{"compound": "orthorhombic AgCrTaS₄ (silver chromium tantalum sulfide)", "space_group": "Imma", "method": "DFT (r2SCAN)", "volume magnetization μ0M [T]": 0.29, "spin polarization at the Fermi level [%]": 49}
{"compound": "Ca6Zn2Ga", "space_group": "Immm", "method": "DFT (r2SCAN)", "volume magnetization μ0M [T]": 0.004, "spin polarization at the Fermi level [%]": -10}
{"compound": "tetragonal intermetallic CoRh₃Al₄", "space_group": "P4/mmm", "method": "DFT (r2SCAN)", "volume magnetization μ0M [T]": 0.058, "spin polarization at the Fermi level [%]": 24}
{"compound": "C20H28Cl2CoN8O12", "space_group": "P-1", "method": "r²SCAN+rVV10", "volume magnetization μ0M [T]": 0.051}
{"compound": "trigonal BaNpTiO₆ (barium neptunium titanium oxide)", "space_group": "P3̄1c", "method": "r²SCAN+U", "volume magnetization μ0M [T]": 0.080}
{"compound": "UI2F", "space_group": "R3m", "method": "r²SCAN+rVV10", "volume magnetization μ0M [T]": 0.29}
{"compound": "monoclinic CsK₂ZnF₆ (cesium potassium zinc fluoride)", "space_group": "P2₁/c", "method": "DFT (r2SCAN)", "volume magnetization μ0M [T]": 0.064, "spin polarization at the Fermi level [%]": -100}
{"compound": "monoclinic intermetallic ZrTi₅", "space_group": "C2/c", "method": "DFT (r2SCAN)", "volume magnetization μ0M [T]": 0.045, "spin polarization at the Fermi level [%]": -20}
{"compound": "AgMnTe2", "space_group": "Ibam", "method": "r²SCAN+rVV10", "volume magnetization μ0M [T]": 0.42, "spin polarization at the Fermi level [%]": 100}
{"compound": "Y4ScAl2", "space_group": "R-3m", "method": "DFT (r2SCAN)", "volume magnetization μ0M [T]": 0.13, "spin polarization at the Fermi level [%]": 46}
{"compound": "monoclinic Fr₂K(CO₃)₂", "space_group": "C2/m", "method": "DFT (r2SCAN)", "volume magnetization μ0M [T]": 0.056, "spin polarization at the Fermi level [%]": -100}
{"compound": "monoclinic Fr₃PuF₇ (francium plutonium fluoride)", "space_group": "Cm", "method": "r²SCAN+U", "volume magnetization μ0M [T]": 0.17}
{"compound": "cubic intermetallic NbCo₄Zn", "space_group": "F4̄3m", "method": "DFT (r2SCAN)", "volume magnetization μ0M [T]": 0.84, "spin polarization at the Fermi level [%]": -45}
{"compound": "orthorhombic intermetallic AmPt", "space_group": "Cmcm", "method": "DFT (r2SCAN)", "volume magnetization μ0M [T]": 1.67, "spin polarization at the Fermi level [%]": 81}
{"compound": "cubic Li₆CrH₈ (lithium chromium hydride)", "space_group": "Fm3̄m", "method": "DFT (r2SCAN)", "volume magnetization μ0M [T]": 0.35, "spin polarization at the Fermi level [%]": 100}
{"compound": "monoclinic Ca₂RhHfO₆ (calcium rhodium hafnium oxide)", "space_group": "P2₁/c", "method": "DFT (r2SCAN)", "volume magnetization μ0M [T]": 0.097, "spin polarization at the Fermi level [%]": -100}
{"compound": "monoclinic Rb₂MnMoN₄ (rubidium manganese molybdenum nitride)", "space_group": "C2", "method": "DFT (r2SCAN)", "volume magnetization μ0M [T]": 0.081, "spin polarization at the Fermi level [%]": 78}
{"compound": "orthorhombic intermetallic Ni₅Pd₂", "space_group": "Ibam", "method": "DFT (r2SCAN)", "volume magnetization μ0M [T]": 0.62, "spin polarization at the Fermi level [%]": -75}
{"compound": "tetragonal intermetallic V₂RhPt₉", "space_group": "P4/mmm", "method": "DFT (r2SCAN)", "volume magnetization μ0M [T]": 0.095, "spin polarization at the Fermi level [%]": 39}
{"compound": "tetragonal intermetallic Zr₄VFe₅", "space_group": "P4/mmm", "method": "DFT (r2SCAN)", "volume magnetization μ0M [T]": 0.20, "spin polarization at the Fermi level [%]": 1}
{"compound": "orthorhombic intermetallic Zr₈Co₃Au", "space_group": "C222", "method": "DFT (r2SCAN)", "volume magnetization μ0M [T]": 0.051, "spin polarization at the Fermi level [%]": -6}
{"compound": "KTlPaCl6", "space_group": "P-31c", "method": "r²SCAN+rVV10", "volume magnetization μ0M [T]": 0.038}
{"compound": "CoNi4Rh2Ir", "space_group": "P2/m", "method": "DFT (r2SCAN)", "volume magnetization μ0M [T]": 0.85, "spin polarization at the Fermi level [%]": -48}
{"compound": "monoclinic intermetallic Pd₆PtAg₂", "space_group": "C2/m", "method": "DFT (r2SCAN)", "volume magnetization μ0M [T]": 0.15, "spin polarization at the Fermi level [%]": -42}